First-principles data

[HSE06] Zn₂Ca₃P₄ [C2/m]: formation energy = -0.95 eV atom⁻¹
[PBEsol] Cu₃Ru [I4/mmm]: ρ(300 K) = 24.6 uOhm cm
[r²SCAN] NbZr₂C₂ [C2/c]: mean bond length between the Zr site and its 4 nearest neighbours = 2.329 angstrom
[PBEsol] Pd₂GeSi [P4mm]: computed Eg = 0.00 eV
[LDA] PCl₂Br [P1]: hole effective mass (harmonic mean over directions) = 0.426 m0, shear modulus (VRH average) = 4.56 GPa, VRH Young's modulus = 11.91 GPa, isotropic Poisson ratio (VRH) = 0.306
[PBEsol] Zn₄Mg₂SSe₂Te₃ [Pm]: shear modulus (VRH average) = 20.21 GPa, VRH Young's modulus = 53.60 GPa, maximum zone-centre vibrational frequency of the computational cell = 334.9 1/cm, ΔE_mix vs. Pm Zn₆SSe₂Te₃ and Pm Mg₆SSe₂Te₃ = 17.89 meV per atom, isotropic Poisson ratio (VRH) = 0.326, isotropic aggregate VP = 4.075 km/s
[HSE06] HfPtGa [P-6m2]: electronic density of states near the Fermi level (within about 0.4 eV) = 0.502 states/eV per atom, maximum zone-centre vibrational frequency of the computational cell = 244.2 1/cm
[PET-OMat-S (machine-learned potential)] Pb₆S₅ [C2/m]: cell volume per atom = 28.2 Å³/atom
[LDA] RuScGe [P6̄2m] (remark: doubtful: it includes the strain energy of another functional's geometry): formation energy = -0.82 eV atom⁻¹
[PBEsol] Cs₂N₃I [P4/mbm]: static relative permittivity = 6.9
[r²SCAN] Hf2Ti2CN3 [Pmmm]: Debye temperature (elastic) = 659.3 K
[HSE06] V6WSn [Pm-3]: lowest zone-center optical phonon frequency (negative if imaginary) = 84.92 1/cm
[PBEsol] Zn₃Hg₂SeTe₄ [R3m]: lowest zone-center optical phonon frequency (negative if imaginary) = 20.34 1/cm, isotropic average of the lattice thermal conductivity tensor at room temperature = 1.475 W/m·K, κ_lat ⊥ c at room temperature = 1.862 W/m·K, mean phonon thermal conductivity κph at room temperature, excluding phonon-isotope scattering = 1.497 W/m·K
[r²SCAN] InAg₂Au [P4/mmm]: incompressibility = 103 GPa
[PBEsol] BaWAs3 [C2/m]: Debye temperature (elastic) = 192.7 K
[optB88-vdW] BiAgSr [P6₃/mmc] (remark: without LO-TO splitting): highest phonon wavenumber at q = 0 (without LO–TO splitting) = 139 1/cm
[r²SCAN] CuAlS₂ (copper aluminum disulfide) [P4₂/m]: average high-frequency dielectric constant = 4.149, directionally averaged long-wavelength refractive index = 2.037, optical birefringence (extraordinary minus ordinary) = 0.099 [observed: CuAlS2 (chalcopyrite, I-42d): refractive index = 2.4]
[r2SCAN+rVV10] PtSb2 [Fm-3m]: electronic density of states near the Fermi level (within about 0.2 eV) = 0.311 states/eV per atom, free-carrier plasma energy averaged over all directions = 4.890 eV, orientationally averaged ρλ figure of merit = 18.40 10⁻¹⁶ Ω m²
[PBEsol+D3(BJ)] YOI (yttrium oxyiodide) [R3̄m]: formation energy = -2.98 eV atom⁻¹
[LDA] TaLuSe₄ [C2/c] (remark: doubtful: it includes the strain energy of another functional's geometry): formation energy = -1.03 eV atom⁻¹
[r2SCAN+rVV10] Rb2PdAgF6 [Fm-3m]: computed Eg = 0.00 eV
[r²SCAN] MgHf2Ir3 [P4/mmm], on the lattice of MgNb2Ir3: ρ0λ along c = 8.504 10⁻¹⁶ Ω m²
[HSE06] Cd₄Zn₂SeTe₅ [P3m1], +3% biaxial strain parallel to (0001): computed Eg = 1.30 eV
[mBEEF] AlHf₂O [P6₃/mmc]: electronic density of states near the Fermi level (within about 0.2 eV) = 0.485 states/eV per atom